Computed values

Compound  Space group  Theory  Remark  Formation enthalpy [eV/atom]
LaCu4In  F-43m  SCAN  -  -0.2
Sn4Te5  No. 164  r²SCAN  doubtful: it includes the strain energy of another functional's geometry  -0.2